LAK run on YPtAu2 in P4/mmm finished: density of states within about 0.2 eV of the Fermi level = 0.583 states/eV per atom, mean Fermi velocity = 5.535 10⁵ m/s